Task: estimate the r²SCAN result for the (211) surface of La3PI3 (space group I4132) (remark: perhaps lowered by a distortion).
Answer: surface energy 0.49 J/m2

Q: What does r2SCAN+rVV10 give for a (02-21) slab of PdAu (space group R-3m)?
A: The surface energy is 1.74 J/m2.

Task: estimate the r²SCAN result for a (0 1 0) slab of RhSnS (space group Pbca).
Answer: surface energy 0.97 J/m2

Q: What does r²SCAN give for a (1 0 1) slab of La3ZnO (space group Imma)?
A: The surface energy is 0.88 J/m2.

Task: estimate the r²SCAN result for a (0 0 1) slab of Cs2MgF4 (space group I4/mmm).
Answer: surface energy 0.10 J/m2

Task: estimate the r²SCAN result for the (011) surface of SmNi3Zn9 (space group C2/m) (no spin).
Answer: surface energy 1.39 J/m2

Q: What does r²SCAN give for a (11-21) slab of Sr2VCl6 (space group P321)?
A: The surface energy is 0.31 J/m2.

Task: estimate the r2SCAN+D4 result for a (1 5 0) slab of YAlC (space group Cmcm).
Answer: surface energy 1.44 J/m2

Task: estimate the PBEsol result for a (0 1 0) slab of HfTi2Ge (space group Cmcm).
Answer: surface energy 2.02 J/m2

Task: estimate the r²SCAN result for a (3 1 0) slab of Ta3B2 (space group P4/mbm).
Answer: surface energy 3.68 J/m2

Q: What does r²SCAN give for the (110) surface of Mg2IrAl (space group F-43m)?
A: The surface energy is 1.13 J/m2.

Task: estimate the r²SCAN result for a (1 1 0) slab of beta-Ta3Ge.
Answer: surface energy 2.07 J/m2

Q: What does r2SCAN+rVV10 give for the (001) surface of TbFeSi (space group P4/nmm)?
A: The surface energy is 0.98 J/m2.

When Fe (γ, Fm-3m) is measured, the mean surface energy is 2.1 J/m² (polycrystal).
Q: What does r²SCAN give for a (3 1 1) slab of fcc iron?
A: The surface energy is 2.33 J/m2.

Task: estimate the r²SCAN result for a (4 1 1) slab of CoPt8 (space group I4/mmm).
Answer: surface energy 1.90 J/m2

Task: estimate the r²SCAN result for a (3 1 1) slab of sulvanite-type copper vanadium telluride (remark: may be polar).
Answer: surface energy 0.53 J/m2

Q: What does r²SCAN give for a (1 1 1) slab of L21 Co2ZrAl?
A: The surface energy is 2.50 J/m2.

Q: What does r²SCAN give for a (10-11) slab of Hf2TlC (space group P63/mmc)?
A: The surface energy is 1.99 J/m2.

Task: estimate the r²SCAN result for a (1 1 2) slab of Nb5GaSn2 (space group I4/mcm).
Answer: surface energy 1.95 J/m2

Task: estimate the r2SCAN+rVV10 result for a (21-30) slab of Hf5NiSb3 (space group P63/mcm) (no spin).
Answer: surface energy 1.58 J/m2

Task: estimate the r²SCAN result for a (0 1 0) slab of YAl2N3 (space group Cmc21).
Answer: surface energy 1.79 J/m2

Q: What does r²SCAN give for a (1 1 0) slab of Na3Ir4Ge4 (space group I-43m)?
A: The surface energy is 1.17 J/m2.

Task: estimate the r²SCAN result for a (0 0 1) slab of BaPd2Se4 (space group P21/m).
Answer: surface energy 0.55 J/m2

Q: What does r²SCAN give for a (1 1 0) slab of Ca3In2O6 (space group Pmc21)?
A: The surface energy is 1.41 J/m2.

Q: What does r2SCAN+rVV10 give for the (021) surface of Ag6AuSn (space group Pmm2)?
A: The surface energy is 1.08 J/m2.

Task: estimate the r²SCAN result for a (1 0 2) slab of La2Pt3Si (space group Pmm2).
Answer: surface energy 1.04 J/m2

Q: What does PBEsol give for a (0 6 1) slab of YSc2Mg2 (space group Cmcm)?
A: The surface energy is 1.11 J/m2.

Task: estimate the r²SCAN result for a (0 0 1) slab of SmPt3B (space group P4mm).
Answer: surface energy 1.45 J/m2

Q: What does r2SCAN+rVV10 give for a (3 0 -1) slab of Hg2Ge2As3P (space group C2)?
A: The surface energy is 0.67 J/m2.

Task: estimate the r²SCAN result for a (0 1 0) slab of ordered Ga0.125Al0.875N (space group Cm).
Answer: surface energy 3.30 J/m2

Q: What does r²SCAN give for the (10-10) surface of LiAgTiF6 (space group P321)?
A: The surface energy is 0.30 J/m2.

Q: What does r2SCAN+D4 give for a (3 1 0) slab of As2Se6S (space group C2/m)?
A: The surface energy is 0.28 J/m2.